Computed values

crystal & symmetry & case & method & remark & result \\
\hline
LuRu2Si2 & I4/mmm & r2SCAN structure & HSE06 + Boltzmann transport with a constant relaxation time & the same calculation in r2SCAN missed its lab check on Hall coefficients for a constant mean free path & ordinary weak-field Hall coefficient at 295 K (negative if electron-like) (field along a) 2.20 ×10⁻¹⁰ m³/C; ordinary weak-field Hall coefficient at 295 K (negative if electron-like) (field along c) -0.234 ×10⁻¹⁰ m³/C; ordinary weak-field Hall coefficient at 295 K (negative if electron-like) (averaged over directions) 1.39 ×10⁻¹⁰ m³/C \\
monoclinic Pb$_3$Pd$_5$ & C2/c, no. 15 & structure relaxed with r2SCAN, axes chosen so that a > b > c & r2SCAN + SOC + Boltzmann transport with a constant relaxation time & the same calculation in r2SCAN missed its lab check on Hall coefficients for a constant mean free path & ordinary weak-field Hall coefficient at 295 K (negative if electron-like) (averaged over directions) 0.966 ×10⁻¹⁰ m³/C \\
rock salt HfN & - & - & RPBE + Boltzmann transport with electron-phonon scattering & the same calculation in r2SCAN missed its lab check on Hall coefficients for a constant mean free path; the phonons aren't converged & ordinary weak-field Hall coefficient at 295 K (negative if electron-like) -1.37 ×10⁻¹⁰ m³/C; phonon-limited Hall mobility at 295 K 9.8 cm²/(V s) \\
orthorhombic As$_2$BaPd & Cmcm, no. 63 & r2SCAN cell and atomic positions, with b > a > c & r2SCAN + SOC + Boltzmann transport with a constant relaxation time & the same calculation in r2SCAN missed its lab check on Hall coefficients for a constant mean free path; may not be converged; so anisotropic that a polycrystal's value can lie far from the mean & ordinary weak-field Hall coefficient at 295 K (negative if electron-like) (field along a) -4.89 ×10⁻¹⁰ m³/C; ordinary weak-field Hall coefficient at 295 K (negative if electron-like) (field along b) 1.21 ×10⁻¹⁰ m³/C; ordinary weak-field Hall coefficient at 295 K (negative if electron-like) (field along c) 7.50 ×10⁻¹⁰ m³/C; ordinary weak-field Hall coefficient at 295 K (negative if electron-like) (averaged over directions) 1.27 ×10⁻¹⁰ m³/C \\
Heusler Ag$_2$InSc & - & structure optimized with r2SCAN & HSE06 + Boltzmann transport with a constant mean free path & the same calculation in r2SCAN missed its lab check; the mean Hall coefficient's sign depends on the scattering that is assumed & ordinary weak-field Hall coefficient at 295 K (negative if electron-like) 0.986 ×10⁻¹⁰ m³/C \\
tetragonal Hf$_2$InPd$_2$ & P4/mbm, no. 127 & structure optimized with r2SCAN & HSE06 + Boltzmann transport with a constant mean free path & the same calculation in r2SCAN missed its lab check; so anisotropic that a polycrystal's value can lie far from the mean & ordinary weak-field Hall coefficient at 295 K (negative if electron-like) (field along a) 0.754 ×10⁻¹⁰ m³/C; ordinary weak-field Hall coefficient at 295 K (negative if electron-like) (field along c) 7.16 ×10⁻¹⁰ m³/C; ordinary weak-field Hall coefficient at 295 K (negative if electron-like) (averaged over directions) 2.89 ×10⁻¹⁰ m³/C \\
rhombohedral AuNi$_2$Sn$_4$ & R$\bar{3}$m, no. 166 & structure optimized with r2SCAN & r2SCAN + SOC + Boltzmann transport with a constant relaxation time & the same calculation in r2SCAN missed its lab check on Hall coefficients for a constant mean free path; the mean Hall coefficient's sign depends on the scattering that is assumed; so anisotropic that a polycrystal's value can lie far from the mean & ordinary weak-field Hall coefficient at 295 K (negative if electron-like) (field along a) 1.39 ×10⁻¹⁰ m³/C; ordinary weak-field Hall coefficient at 295 K (negative if electron-like) (field along c) 0.945 ×10⁻¹⁰ m³/C; ordinary weak-field Hall coefficient at 295 K (negative if electron-like) (averaged over directions) 1.24 ×10⁻¹⁰ m³/C \\
tetragonal Ga$_4$Ti$_2$Zr & I4/mmm, no. 139 & structure optimized with r2SCAN & r2SCAN + SOC + Boltzmann transport with a constant relaxation time & the same calculation in r2SCAN missed its lab check on Hall coefficients for a constant mean free path; so anisotropic that a polycrystal's value can lie far from the mean & ordinary weak-field Hall coefficient at 295 K (negative if electron-like) (field along a) 3.12 ×10⁻¹⁰ m³/C; ordinary weak-field Hall coefficient at 295 K (negative if electron-like) (field along c) 4.13 ×10⁻¹⁰ m³/C; ordinary weak-field Hall coefficient at 295 K (negative if electron-like) (averaged over directions) 3.46 ×10⁻¹⁰ m³/C \\
hexagonal CuLi$_2$P & P6$_3$/mmc, no. 194 & structure optimized with r2SCAN & LAK + Boltzmann transport with a constant mean free path & the same calculation in r2SCAN missed its lab check; so anisotropic that a polycrystal's value can lie far from the mean & ordinary weak-field Hall coefficient at 295 K (negative if electron-like) (field along a) -28.3 ×10⁻¹⁰ m³/C; ordinary weak-field Hall coefficient at 295 K (negative if electron-like) (field along c) 43.9 ×10⁻¹⁰ m³/C; ordinary weak-field Hall coefficient at 295 K (negative if electron-like) (averaged over directions) -4.24 ×10⁻¹⁰ m³/C \\
orthorhombic CaIn$_2$Pt & Cmcm, no. 63 & r2SCAN-optimized geometry with lattice parameters a < c < b & LAK + Boltzmann transport with a constant mean free path & the same calculation in r2SCAN missed its lab check & ordinary weak-field Hall coefficient at 295 K (negative if electron-like) (field along a) 0.410 ×10⁻¹⁰ m³/C; ordinary weak-field Hall coefficient at 295 K (negative if electron-like) (field along b) 2.52 ×10⁻¹⁰ m³/C; ordinary weak-field Hall coefficient at 295 K (negative if electron-like) (field along c) -2.09 ×10⁻¹⁰ m³/C; ordinary weak-field Hall coefficient at 295 K (negative if electron-like) (averaged over directions) 0.280 ×10⁻¹⁰ m³/C \\
orthorhombic Ca$_2$GeIn$_2$Sr & Cmcm, no. 63 & r²SCAN geometry, a < b < c setting & PBEsol + Boltzmann transport with a constant mean free path & the same calculation in r2SCAN missed its lab check; so anisotropic that a polycrystal's value can lie far from the mean & ordinary weak-field Hall coefficient at 295 K (negative if electron-like) (field along a) 39.3 ×10⁻¹⁰ m³/C; ordinary weak-field Hall coefficient at 295 K (negative if electron-like) (field along b) -3.24 ×10⁻¹⁰ m³/C; ordinary weak-field Hall coefficient at 295 K (negative if electron-like) (field along c) -6.33 ×10⁻¹⁰ m³/C; ordinary weak-field Hall coefficient at 295 K (negative if electron-like) (averaged over directions) 9.89 ×10⁻¹⁰ m³/C \\
orthorhombic As$_2$BaPt & Cmcm, no. 63 & r2SCAN cell and atomic positions, with b > a > c & r2SCAN + Boltzmann transport with a constant mean free path & this method missed its lab check; so anisotropic that a polycrystal's value can lie far from the mean & ordinary weak-field Hall coefficient at 295 K (negative if electron-like) (field along a) -6.30 ×10⁻¹⁰ m³/C; ordinary weak-field Hall coefficient at 295 K (negative if electron-like) (field along b) 1.70 ×10⁻¹⁰ m³/C; ordinary weak-field Hall coefficient at 295 K (negative if electron-like) (field along c) 11.5 ×10⁻¹⁰ m³/C; ordinary weak-field Hall coefficient at 295 K (negative if electron-like) (averaged over directions) 2.29 ×10⁻¹⁰ m³/C \\
LiLuSn & P63mc & r2SCAN structure & PBEsol + Boltzmann transport with a constant relaxation time & the same calculation in r2SCAN missed its lab check on Hall coefficients for a constant mean free path; a component's sign depends on the scattering that is assumed & ordinary weak-field Hall coefficient at 295 K (negative if electron-like) (field along a) -1.98 ×10⁻¹⁰ m³/C; ordinary weak-field Hall coefficient at 295 K (negative if electron-like) (field along c) 8.99 ×10⁻¹⁰ m³/C; ordinary weak-field Hall coefficient at 295 K (negative if electron-like) (averaged over directions) 1.68 ×10⁻¹⁰ m³/C \\
hexagonal IrLi & P$\bar{6}$m2, no. 187 & structure optimized with r2SCAN & HSE06 + Boltzmann transport with a constant mean free path & the same calculation in r2SCAN missed its lab check; so anisotropic that a polycrystal's value can lie far from the mean; numerically unsure, as it hardly conducts in one direction & ordinary weak-field Hall coefficient at 295 K (negative if electron-like) (field along a) 3.81 ×10⁻¹⁰ m³/C; ordinary weak-field Hall coefficient at 295 K (negative if electron-like) (field along c) 1.23 ×10⁻¹⁰ m³/C; ordinary weak-field Hall coefficient at 295 K (negative if electron-like) (averaged over directions) 2.95 ×10⁻¹⁰ m³/C \\
hexagonal BaSn$_5$ & P6/mmm, no. 191 & structure optimized with r2SCAN & PBEsol + Boltzmann transport with a constant mean free path & the same calculation in r2SCAN missed its lab check; so anisotropic that a polycrystal's value can lie far from the mean & ordinary weak-field Hall coefficient at 295 K (negative if electron-like) (field along a) 1.13 ×10⁻¹⁰ m³/C; ordinary weak-field Hall coefficient at 295 K (negative if electron-like) (field along c) 0.032 ×10⁻¹⁰ m³/C; ordinary weak-field Hall coefficient at 295 K (negative if electron-like) (averaged over directions) 0.761 ×10⁻¹⁰ m³/C \\
cubic Pb & Fm$\bar{3}$m, no. 225 & structure optimized with r2SCAN & LAK + Boltzmann transport with a constant mean free path & the same calculation in r2SCAN missed its lab check; the mean Hall coefficient's sign depends on the scattering that is assumed & ordinary weak-field Hall coefficient at 295 K (negative if electron-like) -0.327 ×10⁻¹⁰ m³/C \\
orthorhombic Ir$_2$Si & Pnma, no. 62 & r²SCAN geometry, b < a < c setting & PBEsol + Boltzmann transport with a constant relaxation time & the same calculation in r2SCAN missed its lab check on Hall coefficients for a constant mean free path; a component's sign depends on the scattering that is assumed & ordinary weak-field Hall coefficient at 295 K (negative if electron-like) (field along a) 4.20 ×10⁻¹⁰ m³/C; ordinary weak-field Hall coefficient at 295 K (negative if electron-like) (field along b) 2.16 ×10⁻¹⁰ m³/C; ordinary weak-field Hall coefficient at 295 K (negative if electron-like) (field along c) 1.23 ×10⁻¹⁰ m³/C; ordinary weak-field Hall coefficient at 295 K (negative if electron-like) (averaged over directions) 2.53 ×10⁻¹⁰ m³/C \\
Mg3Hg & P63/mmc & r2SCAN structure & PBEsol + Boltzmann transport with a constant relaxation time & the same calculation in r2SCAN missed its lab check on Hall coefficients for a constant mean free path; a component's sign depends on the scattering that is assumed & ordinary weak-field Hall coefficient at 295 K (negative if electron-like) (field along a) -3.21 ×10⁻¹⁰ m³/C; ordinary weak-field Hall coefficient at 295 K (negative if electron-like) (field along c) 1.70 ×10⁻¹⁰ m³/C; ordinary weak-field Hall coefficient at 295 K (negative if electron-like) (averaged over directions) -1.57 ×10⁻¹⁰ m³/C \\
hexagonal RhSnZr & P$\bar{6}$2m, no. 189 & structure optimized with r2SCAN & r2SCAN + Boltzmann transport with a constant mean free path & this method missed its lab check; so anisotropic that a polycrystal's value can lie far from the mean & ordinary weak-field Hall coefficient at 295 K (negative if electron-like) (field along a) 15.5 ×10⁻¹⁰ m³/C; ordinary weak-field Hall coefficient at 295 K (negative if electron-like) (field along c) 35.9 ×10⁻¹⁰ m³/C; ordinary weak-field Hall coefficient at 295 K (negative if electron-like) (averaged over directions) 22.3 ×10⁻¹⁰ m³/C \\
orthorhombic LaPd & Cmcm, no. 63 & lattice constants a < c < b & PBEsol + Boltzmann transport with electron-phonon scattering & the same calculation in r2SCAN missed its lab check on Hall coefficients for a constant mean free path & ordinary weak-field Hall coefficient at 295 K (negative if electron-like) (field along a) -1.49 ×10⁻¹⁰ m³/C; ordinary weak-field Hall coefficient at 295 K (negative if electron-like) (field along b) 1.38 ×10⁻¹⁰ m³/C; ordinary weak-field Hall coefficient at 295 K (negative if electron-like) (field along c) -0.538 ×10⁻¹⁰ m³/C; ordinary weak-field Hall coefficient at 295 K (negative if electron-like) (averaged over directions) -0.214 ×10⁻¹⁰ m³/C; phonon-limited Hall mobility at 295 K (from the means over directions) 1.1 cm²/(V s) \\
tetragonal Ag$_2$Lu & I4/mmm, no. 139 & - & r2SCAN + Boltzmann transport with electron-phonon scattering & this method missed its lab check on Hall coefficients for a constant mean free path & ordinary weak-field Hall coefficient at 295 K (negative if electron-like) (field along a) -3.18 ×10⁻¹⁰ m³/C; ordinary weak-field Hall coefficient at 295 K (negative if electron-like) (field along c) 0.998 ×10⁻¹⁰ m³/C; ordinary weak-field Hall coefficient at 295 K (negative if electron-like) (averaged over directions) -1.79 ×10⁻¹⁰ m³/C; phonon-limited Hall mobility at 295 K (from the means over directions) 24 cm²/(V s) \\
C14 Laves phase MgZn$_2$ & - & structure optimized with r2SCAN & HSE06 + Boltzmann transport with a constant relaxation time & the same calculation in r2SCAN missed its lab check on Hall coefficients for a constant mean free path; a component's sign depends on the scattering that is assumed & ordinary weak-field Hall coefficient at 295 K (negative if electron-like) (field along a) 8.67 ×10⁻¹⁰ m³/C; ordinary weak-field Hall coefficient at 295 K (negative if electron-like) (field along c) 3.41 ×10⁻¹⁰ m³/C; ordinary weak-field Hall coefficient at 295 K (negative if electron-like) (averaged over directions) 6.92 ×10⁻¹⁰ m³/C \\
La3Pd4Zn4 & Immm & r2SCAN structure, axes a < b < c & r2SCAN + SOC + Boltzmann transport with a constant relaxation time & the same calculation in r2SCAN missed its lab check on Hall coefficients for a constant mean free path & ordinary weak-field Hall coefficient at 295 K (negative if electron-like) (field along a) -3.38 ×10⁻¹⁰ m³/C; ordinary weak-field Hall coefficient at 295 K (negative if electron-like) (field along b) 0.176 ×10⁻¹⁰ m³/C; ordinary weak-field Hall coefficient at 295 K (negative if electron-like) (field along c) -0.789 ×10⁻¹⁰ m³/C; ordinary weak-field Hall coefficient at 295 K (negative if electron-like) (averaged over directions) -1.33 ×10⁻¹⁰ m³/C \\
orthorhombic As$_2$Hf & Pnma, no. 62 & r²SCAN geometry, b < a < c setting & r2SCAN + Boltzmann transport with a constant mean free path & this method missed its lab check; a component's sign depends on the scattering that is assumed; the bands' parts of the mean Hall coefficient nearly cancel, so unequal scattering could change even its sign; so anisotropic that a polycrystal's value can lie far from the mean & ordinary weak-field Hall coefficient at 295 K (negative if electron-like) (field along a) 59.3 ×10⁻¹⁰ m³/C; ordinary weak-field Hall coefficient at 295 K (negative if electron-like) (field along b) -55.0 ×10⁻¹⁰ m³/C; ordinary weak-field Hall coefficient at 295 K (negative if electron-like) (field along c) -2.28 ×10⁻¹⁰ m³/C; ordinary weak-field Hall coefficient at 295 K (negative if electron-like) (averaged over directions) 0.689 ×10⁻¹⁰ m³/C \\